Calculated properties

Ba2CuZn in P63/mmc, (10-10) surface, 11.6 Å film | HSE06 hybrid DFT (remark: doubtful: the k-mesh, or the interpolation on it, may be too coarse) | density of states within about 0.2 eV of the Fermi level: 0.726 states/eV per atom
alpha-elemental boron in R3̄m, Sn substitutional (6-fold site), sublattice concentration 1/48 | DFT-LDA | calculated widest gap near the Fermi level: 1.049 eV | calculated gap between filled and empty levels: 0.000 eV; vs experiment: undoped B (phase not stated): band gap 1.55 eV (298 K)